According to DFT (r2SCAN), CsRb2Tl3F6 (C2/m, No. 12) has a m*_DOS (electrons) of 0.50 m₀, an effective density of states in the conduction band at 300 K of 8.9e+18 cm⁻³, a spacing of the two lowest CBs of 0.48 eV, a mh* of 4.6 m₀, a hole density-of-states effective mass of 5.8 m₀ and a hole effective density of states (Nv) at 300 K of 3.5e+20 cm⁻³. At the r²SCAN+rVV10 level, C2H6S2 (P21/c) shows a m*_DOS (electrons) of 2.3 m₀, an effective density of states in the conduction band at 300 K of 8.5e+19 cm⁻³, a spacing of the two lowest CBs of 0.08 eV, a mh* of 4.6 m₀, a hole density-of-states effective mass of 12 m₀ and a hole effective density of states (Nv) at 300 K of 9.9e+20 cm⁻³. At the r²SCAN+rVV10 level, C18H18CuN8O16 (P-1, No. 2) shows a m*_DOS (electrons) of 9.6 m₀, an effective density of states in the conduction band at 300 K of 7.4e+20 cm⁻³, a ΔE to next CB (same spin) of 0.29 eV, an energy of the opposite-spin conduction band minimum above the CBM of 0.30 eV, a mh* of 5.9 m₀ and a hole density-of-states effective mass of 3.2 m₀. According to DFT (r2SCAN), Ag2(NO3)Br (Pnma, No. 62) has a m*_DOS (electrons) of 2.7 m₀, an effective density of states in the conduction band at 300 K of 1.1e+20 cm⁻³, a spacing of the two lowest CBs of 0.00 eV, a mh* of 3.0 m₀, a hole density-of-states effective mass of 6.1 m₀ and a hole effective density of states (Nv) at 300 K of 3.8e+20 cm⁻³. At the r²SCAN+rVV10 level, KMgBr2Cl (P21/m, No. 11) shows a m*_DOS (electrons) of 0.36 m₀, an effective density of states in the conduction band at 300 K of 5.4e+18 cm⁻³, a spacing of the two lowest CBs of 0.86 eV, a mh* of 4.3 m₀, a hole density-of-states effective mass of 8.1 m₀ and a hole effective density of states (Nv) at 300 K of 5.8e+20 cm⁻³. According to r²SCAN+U, FeTiMoO6 (P42nm) has a m*_DOS (electrons) of 2.8 m₀, an effective density of states in the conduction band at 300 K of 1.2e+20 cm⁻³, a ΔE to next CB (same spin) of 0.02 eV, a mh* of 15 m₀, a hole density-of-states effective mass of 19 m₀ and a hole effective density of states (Nv) at 300 K of 2e+21 cm⁻³. According to r²SCAN+U, MgNi2O4 (I41/amd, No. 141) has a m*_DOS (electrons) of 2.1 m₀, an effective density of states in the conduction band at 300 K of 7.8e+19 cm⁻³, a ΔE to next CB (same spin) of 0.00 eV, an energy of the opposite-spin conduction band minimum above the CBM of 1.49 eV, a mh* of 1.7 m₀ and a hole density-of-states effective mass of 1.1 m₀. At the r²SCAN+rVV10 level, Tl2CeAg2Te4 (C2/m, No. 12) shows a m*_DOS (electrons) of 22 m₀, an effective density of states in the conduction band at 300 K of 2.5e+21 cm⁻³, a spacing of the two lowest CBs of 0.01 eV, a mh* of 0.77 m₀, a hole density-of-states effective mass of 1.2 m₀ and a hole effective density of states (Nv) at 300 K of 3.4e+19 cm⁻³. According to DFT (r2SCAN), Li4ScSbO6 (C2, No. 5) has a m*_DOS (electrons) of 0.73 m₀, an effective density of states in the conduction band at 300 K of 1.6e+19 cm⁻³, a spacing of the two lowest CBs of 1.67 eV, a mh* of 2.9 m₀, a hole density-of-states effective mass of 5.5 m₀ and a hole effective density of states (Nv) at 300 K of 3.3e+20 cm⁻³. According to DFT (r2SCAN), niobium(V) oxynitride (Fdd2, No. 43) has a m*_DOS (electrons) of 1.1 m₀, an effective density of states in the conduction band at 300 K of 2.9e+19 cm⁻³, a spacing of the two lowest CBs of 0.51 eV, a mh* of 0.98 m₀, a hole density-of-states effective mass of 1.7 m₀ and a hole effective density of states (Nv) at 300 K of 5.7e+19 cm⁻³. At the r²SCAN+U level, Na2BiCrF8 (Cmmm) shows a m*_DOS (electrons) of 3.6 m₀, an effective density of states in the conduction band at 300 K of 1.7e+20 cm⁻³, a ΔE to next CB (same spin) of 1.09 eV, an energy of the opposite-spin conduction band minimum above the CBM of 0.50 eV, a mh* of 45 m₀ and a hole density-of-states effective mass of 16 m₀. At the r²SCAN+U level, Ac3Be2CrO8 (P-3m1) shows a m*_DOS (electrons) of 10 m₀, an effective density of states in the conduction band at 300 K of 8.5e+20 cm⁻³, a ΔE to next CB (same spin) of 0.01 eV, a mh* of 9.7 m₀, a hole density-of-states effective mass of 13 m₀ and a hole effective density of states (Nv) at 300 K of 1.1e+21 cm⁻³.